Calculated properties

Cr2Ir3B5 (Imm2), neutral Ir-on-Cr antisite, 50-atom cell, from the pure elements by LDA (remark: doubtful: it includes the strain energy of another functional's geometry) => ΔEf 0.4 eV
Ba3Nb2S7 (I4/mmm) by r2SCAN => electronic density of states near the Fermi level (within about 0.4 eV) 0.262 states/eV per atom
B8 AlP by HSE06 => electronic density of states near the Fermi level (within about 0.4 eV) 0.099 states/eV per atom
hexagonal SrPtGa (11-20) surface (P-6m2), 8.6 Å film by PBEsol => surface energy γ 0.9 J/m^2
BaPt4Al4, (101) film, about 8 Å thick (on the ordered crystal's own axes), with In for the outermost Al by r2SCAN => work function Φ 4.3 eV
monoclinic Sc4BBr3Cl2 (C2/m) by r²SCAN+SOC (remark: doubtful: it includes the strain energy of another functional's geometry) => formation energy from the elements -1.8 eV/atom
BaSrCoWO6 (F-43m), neutral W vacancy, 40-atom cell by r2SCAN (remark: not the ground state) => electronic density of states near the Fermi level (within about 0.4 eV) 0.191 states/eV per atom, spin polarization near EF -65.34 %, M_tot per cell 12.21 μB, maximum atom-resolved spin moment 2.736 μB
tetragonal Ca2MgCu4 (I4/mcm), Cd-for-Mg substitution, 1 in 4 by BEEF-vdW => electronic density of states near the Fermi level (within about 0.4 eV) 0.467 states/eV per atom